Calculated properties

[r2SCAN+rVV10] α-cristobalite SiO2(101) with a single-silanol density of 4.9 nm⁻², band of the O-H stretch of weakly hydrogen-bonded OH bonded to Si (2 modes per cell) at the reacting site before the step O-H* + HfBr4 → O-HfBr3* + HBr, lateral cell size 1.6 nm² (remark: such values missed their lab check in r2SCAN+rVV10; rough for a hydrogen-bonded group): anharmonicity-corrected wavenumber (Morse model) = 3499 cm-1
[r2SCAN+rVV10] hydroxylated (010) surface of β-Ga2O3 with terminal and bridging OH densities of 5.8 and 5.8 nm⁻² respectively, band of the O-H stretch of hydrogen-bonded OH bonded to two Ga (the 3rd highest in wavenumber of 4 such; 2 modes per cell), lateral cell size 1.4 nm² (remark: such values missed their lab check in r2SCAN+rVV10; noisy force constants; rough for a hydrogen-bonded group): anharmonicity-corrected wavenumber (Morse model) = 2997 cm-1
[r2SCAN+rVV10] NH2/H-terminated Si(100)-(2×1) (one of each per dimer, all NH2 on the same side of the dimer row), band of the symmetric N-H stretch of weakly hydrogen-bonded NH2 bonded to Si (one mode per cell) at the reacting site after the step N-H* + SiMe3(NMe2) → N-SiMe3* + HNMe2, lateral cell size 1.2 nm² (remark: the product may have lower forms; rough for a hydrogen-bonded group): anharmonicity-corrected wavenumber (Morse model) = 3326 cm-1
[r2SCAN+rVV10] (0001) face of beta-Si3N4 carrying 6.0 NH2 sites and 6.0 NH sites per nm², band of the N-H stretch of hydrogen-bonded NH2 bonded to two Si (the higher in wavenumber of 2 such; one mode per cell) at the reacting site before the step N-MoF5* + N2H4 → N-MoF4(NHNH2)* + HF (earlier: MoF6 binds at N-H and loses F as HF; one surface proton had also moved), lateral cell size 1.5 nm² (remark: such values missed their lab check in r2SCAN+rVV10; rough for a hydrogen-bonded group): anharmonicity-corrected wavenumber (Morse model) = 2767 cm-1
[r2SCAN+rVV10] AlN(0001) covered by 3/4 ML OH + 1/4 ML H2O at Al atop sites, band of the O-H stretch of hydrogen-bonded OH2 bonded to Al (the highest in wavenumber of 6 such; one mode per cell), lateral cell size 1.0 nm² (remark: the slab has an unscreened polarization field; noisy force constants; rough for a hydrogen-bonded group): anharmonicity-corrected wavenumber (Morse model) = 3080 cm-1
[r2SCAN+rVV10] hydroxyl-covered (0001) face of alpha-Al2O3 with 15.3 bridged OH groups/nm², band of the O-H stretch of hydrogen-bonded OH bonded to two Al (the highest in wavenumber of 3 such; one mode per cell) at the reacting site after the step O-H* + MoF6 → O-MoF5* + HF, lateral cell size 1.4 nm² (remark: such values missed their lab check in r2SCAN+rVV10; the product may have lower forms; rough for a hydrogen-bonded group): anharmonicity-corrected wavenumber (Morse model) = 3635 cm-1
[r2SCAN+rVV10] hydroxylated MgO(111), with 13.1 bridging OH per nm², band of the O-H stretch of hydrogen-bonded OH bonded to three Mg (2 modes per cell) at the reacting site after the step O-H* + MoO2Cl2 → O-MoO2Cl* + HCl, lateral cell size 0.9 nm² (remark: such values missed their lab check in r2SCAN+rVV10; the product may have lower forms; rough for a hydrogen-bonded group): anharmonicity-corrected wavenumber (Morse model) = 3566 cm-1
[r2SCAN+rVV10] hydroxylated m-HfO2(-111) with 2.3 terminal and 2.3 bridging OH groups per nm², band of the O-H stretch of hydrogen-bonded OH bonded to two Hf (2 modes per cell) at the reacting site before the step O-H* + WF6 → O-WF5* + HF, lateral cell size 1.3 nm² (remark: such values missed their lab check in r2SCAN+rVV10; rough for a hydrogen-bonded group): anharmonicity-corrected wavenumber (Morse model) = 2811 cm-1